Calculated properties

Crystal, Symmetry, Functional, Remark, Result
cubic MgZrIrAl, F4̄3m, r2SCAN, signs depend on the cell's orientation, piezoelectric coefficient d14 12.5 pC/N
hexagonal calcium ruthenium trioxide, P6₃22, PBEsol+U, signs depend on the cell's orientation, piezoelectric coefficient d14 1.3 pC/N; piezoelectric coefficient d25 0.8 pC/N; piezoelectric coefficient d36 -3.2 pC/N
trigonal zinc sulfide, P3m1, r2SCAN, signs depend on the cell's orientation, piezoelectric coefficient d15 -2.3 pC/N; piezoelectric coefficient d22 -0.6 pC/N; piezoelectric coefficient d31 -0.8 pC/N; piezoelectric coefficient d33 1.6 pC/N
CrZrTaO6, P42nm, r2SCAN+U and HSE06, signs depend on the cell's orientation, piezoelectric coefficient d15 -3.1 pC/N; piezoelectric coefficient d31 -0.9 pC/N; piezoelectric coefficient d33 0.1 pC/N
tetragonal CuCd₂InS₄, I4̄2m, r2SCAN, signs depend on the cell's orientation, piezoelectric coefficient d14 9.2 pC/N; piezoelectric coefficient d36 8.9 pC/N
TiAuIn, F-43m, r2SCAN, signs depend on the cell's orientation, piezoelectric coefficient d14 -2.0 pC/N
monoclinic MgIn₂Te₂Se₂, C2, r2SCAN+rVV10 and r2SCAN, signs depend on the cell's orientation, piezoelectric coefficient d34 5.5 pC/N; piezoelectric coefficient d36 2.5 pC/N
BaAg2GeSe4, I222, r2SCAN+rVV10 and r2SCAN, signs depend on the cell's orientation, piezoelectric coefficient d14 -0.6 pC/N; piezoelectric coefficient d25 8.1 pC/N; piezoelectric coefficient d36 2.1 pC/N
rhombohedral ordered Cr₂Se₁.₅S₁.₅, R3, r2SCAN and PBEsol+U, signs depend on the cell's orientation, piezoelectric coefficient d11 0.7 pC/N; piezoelectric coefficient d14 1.2 pC/N; piezoelectric coefficient d15 -0.1 pC/N; piezoelectric coefficient d22 -0.5 pC/N; piezoelectric coefficient d31 0.6 pC/N; piezoelectric coefficient d33 -1.0 pC/N
Ta2Co2GaSb, I-42d, r2SCAN, signs depend on the cell's orientation, piezoelectric coefficient d14 7.3 pC/N; piezoelectric coefficient d36 7.4 pC/N
rhombohedral Ca₂ZrSnO₆, R3, r2SCAN, signs depend on the cell's orientation, piezoelectric coefficient d11 0.2 pC/N; piezoelectric coefficient d14 0.9 pC/N; piezoelectric coefficient d15 6.7 pC/N; piezoelectric coefficient d22 0.5 pC/N; piezoelectric coefficient d31 -3.5 pC/N; piezoelectric coefficient d33 13.4 pC/N
rhombohedral Cu₃TaTe₃Se, R3m, r2SCAN+rVV10 and r2SCAN, signs depend on the cell's orientation, piezoelectric coefficient d15 3.2 pC/N; piezoelectric coefficient d22 1.2 pC/N; piezoelectric coefficient d31 0.8 pC/N; piezoelectric coefficient d33 -3.2 pC/N
γ-selenium dioxide, -, r2SCAN+rVV10 and r2SCAN, signs depend on the cell's orientation, piezoelectric coefficient d15 -68.2 pC/N; piezoelectric coefficient d24 -33.5 pC/N; piezoelectric coefficient d31 -2.9 pC/N; piezoelectric coefficient d32 11.6 pC/N; piezoelectric coefficient d33 -32.4 pC/N
orthorhombic sodium germanate, Cmc2₁, r2SCAN, signs depend on the cell's orientation, piezoelectric coefficient d15 3.1 pC/N; piezoelectric coefficient d24 2.5 pC/N; piezoelectric coefficient d31 2.8 pC/N; piezoelectric coefficient d32 6.4 pC/N; piezoelectric coefficient d33 -14.3 pC/N
monoclinic MgFeCr₄O₈, Cm, r2SCAN+U and HSE06, signs depend on the cell's orientation, piezoelectric coefficient d31 -0.7 pC/N; piezoelectric coefficient d32 -0.2 pC/N; piezoelectric coefficient d33 0.9 pC/N; piezoelectric coefficient d35 1.1 pC/N
Mg2HgCdS4, I-42m, r2SCAN, signs depend on the cell's orientation, piezoelectric coefficient d14 -13.0 pC/N; piezoelectric coefficient d36 -13.3 pC/N
ZnMnFe4O8, F-43m, r2SCAN+U and HSE06, signs depend on the cell's orientation, piezoelectric coefficient d14 1.5 pC/N
MnV(P2O7)2, P1, r2SCAN+U and HSE06, signs depend on the cell's orientation, piezoelectric coefficient d21 -0.4 pC/N; piezoelectric coefficient d22 -1.7 pC/N; piezoelectric coefficient d23 -0.2 pC/N; piezoelectric coefficient d24 -4.1 pC/N; piezoelectric coefficient d25 1.4 pC/N; piezoelectric coefficient d26 2.9 pC/N
tetragonal silver aluminum selenide, P4̄m2, r2SCAN+rVV10 and r2SCAN, signs depend on the cell's orientation, piezoelectric coefficient d15 -8.3 pC/N; piezoelectric coefficient d31 -2.2 pC/N
monoclinic InGaTe₃, Cc, r2SCAN+rVV10 and r2SCAN, signs depend on the cell's orientation, piezoelectric coefficient d31 -1.9 pC/N; piezoelectric coefficient d32 -1.1 pC/N; piezoelectric coefficient d33 0.9 pC/N; piezoelectric coefficient d35 1.7 pC/N
VP2O7, P21, r2SCAN+U and HSE06, signs depend on the cell's orientation, piezoelectric coefficient d34 -5.1 pC/N; piezoelectric coefficient d36 -2.3 pC/N
tetragonal In₂TeSe₂, I4₁md, r2SCAN+rVV10 and r2SCAN, signs depend on the cell's orientation, piezoelectric coefficient d15 -8.4 pC/N; piezoelectric coefficient d31 -3.9 pC/N; piezoelectric coefficient d33 6.5 pC/N
tetragonal AgIn₄AlSe₈, P4̄2m, r2SCAN+rVV10 and r2SCAN, signs depend on the cell's orientation, piezoelectric coefficient d14 -11.9 pC/N; piezoelectric coefficient d36 -11.6 pC/N
monoclinic AgMnInTe₃, Cm, r2SCAN+rVV10 and PBEsol+U, signs depend on the cell's orientation, piezoelectric coefficient d11 -2.1 pC/N; piezoelectric coefficient d12 1.0 pC/N; piezoelectric coefficient d13 0.5 pC/N; piezoelectric coefficient d15 4.3 pC/N; piezoelectric coefficient d24 -1.3 pC/N; piezoelectric coefficient d26 0.1 pC/N
triclinic Li₃VO₄·8H₂O, P1, r2SCAN+rVV10 and r2SCAN, signs depend on the cell's orientation, piezoelectric coefficient d31 -0.1 pC/N; piezoelectric coefficient d32 0.5 pC/N; piezoelectric coefficient d33 -1.2 pC/N; piezoelectric coefficient d34 -4.6 pC/N; piezoelectric coefficient d35 5.4 pC/N; piezoelectric coefficient d36 0.5 pC/N
triclinic Bi₄MgO₈, P1, r2SCAN, signs depend on the cell's orientation, piezoelectric coefficient d11 -10.1 pC/N; piezoelectric coefficient d12 1.1 pC/N; piezoelectric coefficient d13 -0.1 pC/N; piezoelectric coefficient d14 -13.6 pC/N; piezoelectric coefficient d15 24.7 pC/N; piezoelectric coefficient d16 10.1 pC/N
monoclinic Al₄(P₂S₆)₃, C2, r2SCAN+rVV10 and r2SCAN, signs depend on the cell's orientation, piezoelectric coefficient d34 1.0 pC/N; piezoelectric coefficient d36 -0.1 pC/N
cubic TiMnPtAl, F4̄3m, r2SCAN, signs depend on the cell's orientation, piezoelectric coefficient d14 -11.3 pC/N
monoclinic TlSmP₂Se₆, P2₁, r2SCAN+rVV10 and r2SCAN, signs depend on the cell's orientation, piezoelectric coefficient d34 -3.0 pC/N; piezoelectric coefficient d36 -0.1 pC/N
triclinic TeSe₂, P1, r2SCAN+rVV10 and r2SCAN, signs depend on the cell's orientation, piezoelectric coefficient d11 80.7 pC/N; piezoelectric coefficient d12 11.3 pC/N; piezoelectric coefficient d13 -94.2 pC/N; piezoelectric coefficient d14 57.8 pC/N; piezoelectric coefficient d15 -4.0 pC/N; piezoelectric coefficient d16 -0.7 pC/N
HgCd2S3, Cc, r2SCAN+rVV10 and r2SCAN, signs depend on the cell's orientation, piezoelectric coefficient d31 5.7 pC/N; piezoelectric coefficient d32 6.1 pC/N; piezoelectric coefficient d33 -11.7 pC/N; piezoelectric coefficient d35 -0.5 pC/N
cubic ordered Ge₀.₁₂₅Si₀.₈₇₅, P4̄3m, r2SCAN, signs depend on the cell's orientation, piezoelectric coefficient d14 0.1 pC/N